Simulation summary

Q: What does r²SCAN give for O substituting for C (next to 6 Ta) in Ta3Hf2C5 (I4/mmm) (4% O)?
A: The a is 3.211 Å, the lattice parameter c is 22.63 Å, the average distance from the impurity site to the 6 nearest atoms is 2.418 Å and the volumetric strain based on volume per atom is 0.417 %.

Q: What does PBEsol give for N_{C} (next to 1 Si) in ZrSiC₂ (R3m, #160) ((0001) biaxial strain ε∥ = +3.6% (ordered-cell indexing), 1 of 14 sublattice sites)?
A: The a is 3.402 Å, the lattice parameter c is 16.46 Å, the average nearest-neighbor distance at the doped site is 1.858 Å and the volumetric strain based on volume per atom is -0.427 %.

Task: estimate the rev-vdW-DF2 result for Br substituting for Se (next to 3 Mo) in WMo2S4Se2 (P3m1) (1 in 8).
Answer: a 3.210 Å, lattice parameter c 18.90 Å, average distance from the impurity site to the 3 nearest atoms 2.632 Å and volumetric strain based on volume per atom 0.203 %

Task: estimate the PBEsol result for N substituting for S in Mg2SSe (R-3m) (1 in 8).
Answer: a 3.700 Å, lattice parameter c 36.92 Å, average distance from the impurity site to the 6 nearest atoms 2.252 Å and volumetric strain based on volume per atom -2.781 %

Task: estimate the PBEsol result for Si_{P} in Al₂PSb (P3m1, #156) (11.1% Si substitution).
Answer: a 4.080 Å, lattice parameter c 6.837 Å, average distance from the impurity site to the 4 nearest atoms 2.436 Å and volumetric strain based on volume per atom 0.213 %

Task: estimate the PBEsol result for Ga₃PAsSb (P3m1, #156).
Answer: a 4.057 Å, lattice parameter c 9.966 Å, theoretical density 5.106 g/cm^3, ⟨dNN⟩ 2.434 Å and shortest interatomic distance d_min 2.363 Å

Q: What does r²SCAN give for SnSi5 (P21/m)?
A: The a is 5.624 Å, the unit cell dimension b is 3.970 Å and the lattice parameter c is 11.94 Å.

Task: estimate the PBEsol result for SrGaAl (P-6m2).
Answer: a 4.392 Å, lattice parameter c 4.715 Å, theoretical density 3.887 g/cm^3, ⟨dNN⟩ 2.844 Å and shortest interatomic distance d_min 2.535 Å

Task: estimate the PBE result for TaTiSi₄ (F222, #22).
Answer: a 4.813 Å, unit cell dimension b 8.328 Å and lattice parameter c 8.635 Å

Task: estimate the PBE+D3(BJ) result for TiSnSe4 (P3m1).
Answer: a 3.678 Å and lattice parameter c 12.06 Å

Task: estimate the PBEsol result for GeSi₅C₅Sn (Cm, #8).
Answer: a 12.29 Å, unit cell dimension b 3.228 Å and lattice parameter c 7.955 Å

Q: What does PBEsol give for Br substituting for Te in InTe (I4/mcm) (under +1% of biaxial strain in the (001) plane, 1 in 16)?
A: The a is 8.416 Å, the lattice parameter c is 7.024 Å, the average distance from the impurity site to the 2 nearest atoms is 2.795 Å and the volumetric strain based on volume per atom is 0.372 %.